{"formula": "rhombohedral NiRaH6", "sg": "R-3m, #166", "xc": "r2SCAN", "⟨V_Bader⟩(Ra) [Å³]": 30.2, "⟨V_Bader⟩(Ni) [Å³]": 11.9, "⟨V_Bader⟩(H) [Å³]": 8.8}
{"formula": "orthorhombic Al3Rh2Mg", "sg": "Cmcm, #63", "xc": "r2SCAN", "heat of formation [eV/atom]": -0.72}
{"formula": "monoclinic MnPuF6·3H2O", "sg": "Cc, #9", "xc": "r2SCAN+U", "volume [Å3/atom]": 10.0}
{"formula": "monoclinic SnRhCa2Ge", "sg": "C2/m, #12", "xc": "r2SCAN", "⟨V_Bader⟩(Ca) [Å³]": 14.8, "⟨V_Bader⟩(Rh) [Å³]": 24.6, "⟨V_Bader⟩(Sn) [Å³]": 40.5, "⟨V_Bader⟩(Ge) [Å³]": 22.8}
{"formula": "monoclinic Al2Zn4Ca3", "sg": "C2/m, #12", "xc": "r2SCAN", "width of the hyperbolic frequency range [eV]": 0.00, "mean imaginary dielectric constant ε₂ due to interband transitions at wavelengths of 800 to 2500 nm": 37}
{"formula": "rhombohedral Y3La5S8", "sg": "R-3m, #166", "xc": "r2SCAN", "G [GPa]": 43.2, "Young's modulus [GPa]": 111, "Poisson's coefficient ν": 0.29, "ρ [g/cc]": 5.30, "incompressibility K [GPa]": 88.8, "universal elastic anisotropy index": 2.5}
{"formula": "tetragonal ordered Zr0.5Ti2.5Ru2", "sg": "P4/mmm, #123", "xc": "r2SCAN", "bare conduction-electron plasma energy Ep [eV]": 3.46, "unscreened plasma energy (minimum over polarisation directions) [eV]": 2.50, "ħω of the lowest plasmon [eV]": 10.34, "solar absorptance of an opaque sample [%]": 42, "visible light transmittance of a 10 nm film [%]": 12, "width of the hyperbolic frequency range [eV]": 0.00}
{"formula": "cubic Zn2Ag", "sg": "Fd-3m, #227", "xc": "r2SCAN", "volume-specific absorption cross-section σ_abs/V of a small sphere in H₂O (400–700 nm) [μm²/μm³]": 11, "volume-specific absorption cross-section σ_abs/V of a small sphere in H₂O (700–1350 nm) [μm²/μm³]": 4.1}